First-principles data

Ag1 Mn1 O6 Pu1 [P-31c] by r²SCAN+U -> 5f-projected electron count per Pu site in the occupied bands 4.7, DOS-weighted average of E − E_VBM over occupied Pu 5f states -3.04 eV, 2p-projected electron count per O site in the occupied bands 4.6, DOS-weighted average of E − E_VBM over occupied O 2p states -3.83 eV
Rb8CmO6 [P-1] by r²SCAN+rVV10 -> 4p-projected electron count per Rb site in the occupied bands 5.9, DOS-weighted average of E − E_VBM over occupied Rb 4p states -11.46 eV, per-atom curium 6d orbital population (occupied states) 1.4, centre of the filled Cm 6d band with respect to the valence band maximum -2.03 eV, per-atom curium 5f orbital population (occupied states) 6.9, centre of the filled Cm 5f band with respect to the valence band maximum -1.71 eV
CoPd5Cu2 [I4/mmm] by r²SCAN -> 3d-projected electron count per Co site in the occupied bands 7.5, normalized first moment of the occupied Co 3d projected density of states about E_F -2.99 eV, 4d-projected electron count per Pd site in the occupied bands 9.4, normalized first moment of the occupied Pd 4d projected density of states about E_F -2.82 eV, 3d-projected electron count per Cu site in the occupied bands 9.8, normalized first moment of the occupied Cu 3d projected density of states about E_F -2.31 eV
CsAgZn2Cl6 [C2/c] by r²SCAN+rVV10 -> 3p-projected electron count per Cl site in the occupied bands 5.7, DOS-weighted average of E − E_VBM over occupied Cl 3p states -2.56 eV
Ag6 Al5 Zn1 [C2/m] by r²SCAN -> 4d-projected electron count per Ag site in the occupied bands 9.8, normalized first moment of the occupied Ag 4d projected density of states about E_F -5.72 eV, 3d-projected electron count per Zn site in the occupied bands 10, normalized first moment of the occupied Zn 3d projected density of states about E_F -7.90 eV, 3p-projected electron count per Al site in the occupied bands 2.5, normalized first moment of the occupied Al 3p projected density of states about E_F -4.04 eV
Gd1 Li1 Sn1 [P6_3mc] by r²SCAN -> 5p-projected electron count per Sn site in the occupied bands 3.5, normalized first moment of the occupied Sn 5p projected density of states about E_F -1.66 eV
As1 O4 Pd1 [Pnc2] by r²SCAN -> 2p-projected electron count per O site in the occupied bands 4.8, DOS-weighted average of E − E_VBM over occupied O 2p states -4.55 eV
La2SbN [Pnma] by r²SCAN+rVV10 -> 5p-projected electron count per Sb site in the occupied bands 3.8, DOS-weighted average of E − E_VBM over occupied Sb 5p states -1.57 eV, 2p-projected electron count per N site in the occupied bands 3.8, DOS-weighted average of E − E_VBM over occupied N 2p states -2.44 eV
C12H8ClN3OS [P-1] by r²SCAN+rVV10 -> 2p-projected electron count per C site in the occupied bands 2.6, DOS-weighted average of E − E_VBM over occupied C 2p states -5.47 eV, 1s-projected electron count per H site in the occupied bands 0.6, DOS-weighted average of E − E_VBM over occupied H 1s states -6.81 eV, 2p-projected electron count per O site in the occupied bands 4.1, DOS-weighted average of E − E_VBM over occupied O 2p states -5.96 eV
Co1 Mg2 O4 [Fd-3m] by r²SCAN+U -> 3d-projected electron count per Co site in the occupied bands 6.6, DOS-weighted average of E − E_VBM over occupied Co 3d states -5.17 eV, 2p-projected electron count per O site in the occupied bands 5.2, DOS-weighted average of E − E_VBM over occupied O 2p states -2.09 eV
Mo1 O7 P2 [P2_1/c] by r²SCAN+U -> 4d-projected electron count per Mo site in the occupied bands 3.7, DOS-weighted average of E − E_VBM over occupied Mo 4d states -3.87 eV, 3p-projected electron count per P site in the occupied bands 1.1, DOS-weighted average of E − E_VBM over occupied P 3p states -6.57 eV, 2p-projected electron count per O site in the occupied bands 5.0, DOS-weighted average of E − E_VBM over occupied O 2p states -4.20 eV
Am4 O12 Zr3 [P-1] by r²SCAN -> 2p-projected electron count per O site in the occupied bands 4.8, DOS-weighted average of E − E_VBM over occupied O 2p states -4.25 eV
Rb3Bi(PO4)2 [P-3m1] by r²SCAN -> 4p-projected electron count per Rb site in the occupied bands 6.0, DOS-weighted average of E − E_VBM over occupied Rb 4p states -9.20 eV, 6s-projected electron count per Bi site in the occupied bands 1.8, DOS-weighted average of E − E_VBM over occupied Bi 6s states -7.79 eV, 6p-projected electron count per Bi site in the occupied bands 1.2, DOS-weighted average of E − E_VBM over occupied Bi 6p states -5.39 eV
Bi1 Co4 Cu3 O12 [Im-3] by r²SCAN+U -> 3d-projected electron count per Co site in the occupied bands 7.1, DOS-weighted average of E − E_VBM over occupied Co 3d states -2.98 eV, 2p-projected electron count per O site in the occupied bands 5.0, DOS-weighted average of E − E_VBM over occupied O 2p states -3.57 eV
Hf2ZrIrAg2Al3 [Amm2] by r²SCAN -> 5d-projected electron count per Hf site in the occupied bands 3.0, normalized first moment of the occupied Hf 5d projected density of states about E_F -2.12 eV, 4d-projected electron count per Zr site in the occupied bands 3.1, normalized first moment of the occupied Zr 4d projected density of states about E_F -1.88 eV, 5d-projected electron count per Ir site in the occupied bands 8.0, normalized first moment of the occupied Ir 5d projected density of states about E_F -3.35 eV
Al4 Au3 Ca2 Pd1 [P-4m2] by r²SCAN -> 4d-projected electron count per Pd site in the occupied bands 9.4, normalized first moment of the occupied Pd 4d projected density of states about E_F -3.48 eV, 5d-projected electron count per Au site in the occupied bands 9.6, normalized first moment of the occupied Au 5d projected density of states about E_F -5.61 eV, 3p-projected electron count per Al site in the occupied bands 2.5, normalized first moment of the occupied Al 3p projected density of states about E_F -3.14 eV
Ga1 Si3 Ti2 [Amm2] by r²SCAN -> 3p-projected electron count per Si site in the occupied bands 2.8, normalized first moment of the occupied Si 3p projected density of states about E_F -3.98 eV
La3 N1 Si1 [P4/mbm] by r²SCAN+rVV10 -> 2p-projected electron count per N site in the occupied bands 3.9, normalized first moment of the occupied N 2p projected density of states about E_F -3.18 eV
CeIrPtSi2 [P4/nmm] by r²SCAN -> 5d-projected electron count per Pt site in the occupied bands 8.9, normalized first moment of the occupied Pt 5d projected density of states about E_F -4.71 eV, 3p-projected electron count per Si site in the occupied bands 2.7, normalized first moment of the occupied Si 3p projected density of states about E_F -4.19 eV
Co1 Ge1 V2 [P2_1/m] by r²SCAN -> 3d-projected electron count per V site in the occupied bands 4.0, normalized first moment of the occupied V 3d projected density of states about E_F -2.11 eV, 3d-projected electron count per Co site in the occupied bands 7.8, normalized first moment of the occupied Co 3d projected density of states about E_F -2.70 eV, 4s-projected electron count per Ge site in the occupied bands 1.4, normalized first moment of the occupied Ge 4s projected density of states about E_F -10.02 eV
B1 Ba1 Cu1 Nd1 O5 [P4bm] by r²SCAN+U -> 2p-projected electron count per B site in the occupied bands 1.0, DOS-weighted average of E − E_VBM over occupied B 2p states -4.73 eV, 2p-projected electron count per O site in the occupied bands 5.1, DOS-weighted average of E − E_VBM over occupied O 2p states -2.75 eV
Ba1 Ga1 Ni1 Pd1 [R3m] by r²SCAN -> 4s-projected electron count per Ga site in the occupied bands 1.4, normalized first moment of the occupied Ga 4s projected density of states about E_F -6.75 eV, 4p-projected electron count per Ga site in the occupied bands 2.6, normalized first moment of the occupied Ga 4p projected density of states about E_F -2.69 eV
Y2Rh5Ga2Bi [P4/mbm] by r²SCAN -> 4p-projected electron count per Ga site in the occupied bands 2.1, normalized first moment of the occupied Ga 4p projected density of states about E_F -3.66 eV, 6s-projected electron count per Bi site in the occupied bands 1.6, normalized first moment of the occupied Bi 6s projected density of states about E_F -11.85 eV, 6p-projected electron count per Bi site in the occupied bands 3.2, normalized first moment of the occupied Bi 6p projected density of states about E_F -4.02 eV
MgZnPdO4 [Imma] by r²SCAN -> 3d-projected electron count per Zn site in the occupied bands 9.9, DOS-weighted average of E − E_VBM over occupied Zn 3d states -4.80 eV, 4d-projected electron count per Pd site in the occupied bands 7.9, DOS-weighted average of E − E_VBM over occupied Pd 4d states -3.92 eV, 2p-projected electron count per O site in the occupied bands 5.1, DOS-weighted average of E − E_VBM over occupied O 2p states -3.09 eV